r2SCAN on HSE06 geometries gives the vacancy-Y pair (V(N)–Y(Al)) in wurtzite AlN (charge +2, spin 1/2, about Cs symmetry, nucleus: Al with 4 N at 1.88 to 1.94 Å, 2.95 Å from the atom with the most spin, mean of 2 alike) a ²⁷Al CQ of 3.82 MHz and a N↑ − N↓ in the atom's Voronoi cell of 0.004 electrons.
PBEsol on HSE06 geometries predicts that Ga on Al's site next to Hf on Al's site in alpha-Al2O3 [R-3c] (charge 0, spin 1/2, about C3 symmetry, nucleus: Al with 6 O at 1.80 to 2.00 Å, 2.91 Å from the atom with the most spin, mean of 3 alike) (remark: this charge is never the stable one) has a ²⁷Al CQ of -4.05 MHz and a N↑ − N↓ in the atom's Voronoi cell of 0.000 electrons.